First-principles data

PBEsol predicts that the band of the Si-O stretch of OH bonded to Si (mixed with the bend of OH bonded to Si; motion of the slab's own bonds; 9 modes per cell) at the reacting site before the step O-H* + Si(nPr)(OMe)3 → O-Si(nPr)(OMe)2* + MeOH on α-cristobalite SiO$_2$(101) surface with 4.9 single silanol groups per nm² (slab model with a cell area of 1.6 nm²) (remark: not checked against measurements) has an I$_{IR}$ per cell (E ⊥ surface) of 600 km/mol.
DD-PBE0 on HSE06 geometries gives Hf on Si's site next to Mg on Si's site in beta-Si3N4 [P63/m] (charge -1, spin 1/2, about Cs symmetry, nucleus: Mg with 4 N at 1.90 to 2.01 Å, part of the defect, 2.01 Å from the atom with the most spin) (remark: the isotropic part lacks core polarization) a ²⁵Mg Fermi contact term a$_{iso}$ of 2.63 MHz and an anisotropic ²⁵Mg hyperfine coupling constant b (A∥ = a + 2b) of -0.20 MHz.
HSE06-D3(BJ)//r²SCAN+rVV10 gives the etch reaction LaCl3(s) + Hacnac(g) → LaCl2(acnac)(g) + HCl(g) (acnac = 4-iminopent-2-en-2-olate) of LaCl$_3$ bulk [P63/m] (remark: only r2SCAN+rVV10 has a lab check's verdict) an energy change of the overall reaction per etched atom of 3.39 eV.
PBEsol gives the band of the Ru-O stretch of O bonded to C and Ru (one mode per cell) at the reacting site after the step CoCp(CO)2 → Co(C5H5)(CO)* + CO* on bare Ru(0001) (1.0 nm² cell) (remark: not checked against measurements; the product may have lower forms) an I$_{IR}$ per cell (E ⊥ surface) of 0.0 km/mol.
rev-vdW-DF2 gives the reaction Co(CH3CH(CH3)NCHCNCH(CH3)CH3)(iPr-dad)* → Co(iPr-dad)* + CH3CH(CH3)NCHCNCH(CH3)CH3* on Co/Si-terminated CoSi2(110) (iPr-dad: 1,4-diisopropyl-1,4-diazabutadiene) a breaking Co-N bond distance at the TS of 2.30 angstrom, a ν$_{imag}$ of the transition state (magnitude, slab frozen) of 55 cm⁻¹, a transition-state net Bader charge of the adsorbate of -2.74 e and a ZPE difference between transition state and initial state of -0.14 eV.
HSE06 gives free-standing 1T-SnS$_2$ monolayer with an B interstitial inside the layer (remark: depends on the cell's size; not checked against measurements) a binding energy of the free neutral atom to the sheet (positive if bound) of 4.96 eV.
r2SCAN predicts that an In atom (bonded to 4 O; 3.83 Å from the defect) at an O vacancy with one H 2.8 Å away (charge -1; as H on metal; the missing O was bonded to 2 Ga and 2 Zn; the metals nearest to the vacant site are Ga at 1.5 Å, Ga at 1.6 Å, Zn at 2.5 Å, Zn at 2.8 Å and Ga at 3.6 Å) in amorphous InGaZnO4 of low density (5.24 g/cm³) (remark: such values missed their lab check, which had only other elements; a learned potential made the glass; metals trap two of the electrons, and in HSE06 such forms are almost never as stable as charge +1) has an indium-115 quadrupolar coupling C_Q of -443 MHz and an electric-field-gradient (EFG) asymmetry η of 0.65.
LAK on r²SCAN geometries predicts that an O atom (bonded to 1 In and 2 Ga; 3.34 Å from the defect) at an O vacancy holding two H (charge +2; as one H on metal and a hydroxyl; the missing O was bonded to 1 In and 2 Ga; nearest metals Ga at 1.9 Å, In at 2.2 Å, Ga at 2.5 Å, Ga at 2.8 Å and Ga at 3.6 Å) in indium gallium oxide (amorphous, 1 In per 2 Ga) (remark: such values missed their lab check; a learned potential made the glass; the sign means little, as η is near 1) has an oxygen-17 quadrupolar coupling C_Q of 4.94 MHz.
rev-vdW-DF2 on r²SCAN+rVV10 geometries predicts that the reaction Si-N + CH3OH → Si-OCH3 + H-N of one molecule with one Si-N bond in amorphous SiBCN network in which 8% of the atoms are hydrogen (simulation cell Si$_{28}$B$_{24}$N$_{54}$C$_8$H$_{10}$) (mean value for 3 representative bonds) (remark: barely checked against measurements; the glass is a bond-switching model; this glass's gap and easiest reactions may be those of defects; probably about 0.2 eV too low, to judge by coupled cluster on molecules; many such bonds gave no path; at some sites the attacked bond doesn't fully break) has a transition-state energy relative to the gas-phase molecule and pristine glass of 2.66 eV and an energy barrier relative to the most stable pre-reaction complex at the bond of 2.72 eV.
r²SCAN+rVV10 gives a surface Hf atom (bonded to 4 O, and to 2 F of the adsorbate; 0.8 Å below the adsorbate-free surface's top heavy atom) beside intact adsorbed SiF4 on bare m-HfO$_2$(001) surface (θ = 0.95 nm⁻²) (remark: the surface is metastable, as it has a lower form; at best metastable, as a reacted form is lower; a bond of the surface opens) a smallest bonded Hf–O distance of 1.89 angstrom, a longest Hf–O bond of 2.16 angstrom, a shortest Hf(surface)–F(adsorbate) bond length of 2.20 angstrom and a Hf-F bond length to adsorbate (max) of 2.29 angstrom.
PBEsol on HSE06 geometries predicts that Cl incorporated on the C sublattice neighboring a C-on-Si antisite in 4H-silicon carbide (4H polytype, charge +2, spin 1/2, on the hexagonal site of Si and the quasi-cubic site of C, about Cs symmetry, nucleus: Si with 4 C at 1.90 to 1.98 Å, 3.2 Å from the atom with the most spin) (remark: the isotropic part lacks core polarization) has a Si-29 contact hyperfine constant of -124 MHz and a ²⁹Si anisotropic HFCC A$_{aniso}$ (A∥ = A$_{iso}$ + 2A_aniso) of -5.36 MHz.
PBEsol gives polar orthorhombic (Pca21) Hf0.5Zr0.5O2 with Gd on 12.5% of the cation sites and compensating vacancies on 3.12% of the O sites (clamped to the polar phase's (111) plane at +2% biaxial strain, in its own lowest orientation, one quasi-random Hf14Zr14Gd4O62 cell) (remark: not checked against measurements; the best-oriented polar phase is strongly distorted; 4f levels left out) a theoretical band gap (counting any defect levels) of 3.70 eV.
r²SCAN molecular dynamics gives the recoil ejection of H from the surface of H/Si(100)-(2×1) (1 H per dimer atom) + HF (0.8 nm⁻²) (one trajectory with 3.705 eV imparted along the outward normal to H lying 0.01 Å below the uppermost atom and held to the surface by 1 H-Si bond, 1.18 nm² surface cell at 0 K) a peak retarding force on the recoiling hydrogen atom of 2.91 eV/Å, an outward z-displacement of H at max. force of 0.62 angstrom, an ejection angle from the surface normal as the H clears the surface of 27 deg, an E$_∥$ of H as it clears the surface of 0.05 eV, a substrate kinetic energy as the hydrogen atom escapes from the surface of 0.03 eV and a maximum substrate atom displacement at the moment of H escape of 0.08 angstrom.
r²SCAN-D4/SMD//B3LYP-D4 gives the aqueous-phase reaction InF$_2$(H$_2$O)-NHIn(OH)$_2$(H$_2$O) + H$_2$O$_2$ breaking the In-N bond but not the O-O bond of H$_2$O$_2$ (cluster model of InN) (explicit solvation by 3 further H2O, 1 mol dm⁻³ etchant, mechanism in which the metal first coordinates the new ligand) (remark: this method missed its lab check; the change with temperature is unreliable; the metal has fewer neighbors than in many solids, so may react far more easily than its film; the metal may hold too few waters; ωB97M-V's barriers on metals are below measured ones; forms with a further bridge, which can be much lower, were left out) a log10 of the per-bond transition state theory rate in s⁻¹ at 80 °C in 1 M etchant of 3.4.
PBE0-D3(BJ)/SMD//B3LYP-D4 with no outer waters gives the aqueous conversion of [Zr(C4H4O5)(OH)2(H2O)2] (distorted pentagonal bipyramidal, singlet, ligand bound by 1 alcohol OH and 2 carboxyl O, protonated at coordinated alcohol O) to [Zr(C4H5O5)(OH)3(H2O)] (octahedral, singlet, ligand bound by 1 alcohol OH and 1 carboxyl O, protonated at carboxyl O and coordinated alcohol O) (balanced by liquid water; ligand, in any protonation state: L-malate) (remark: not checked against measurements) a standard Gibbs energy difference (products − reactants) at 25 °C of 3.5 kJ mol⁻¹.
PBEsol on HSE06 geometries predicts that Ir incorporated on the Ti sublattice in tetragonal strontium titanate (charge +1, spin 1, about C1 symmetry, nucleus: Ir with 6 O at 1.88 to 1.98 Å, part of the defect and with the most spin) (remark: transition-metal guests' couplings missed their lab check; some of the distortion may be the host's own; the orbital term is left out, and may be large; the isotropic part lacks core polarization) has an anisotropic ¹⁹³Ir hyperfine constant b (A∥ = a + 2b) of 8.94 MHz.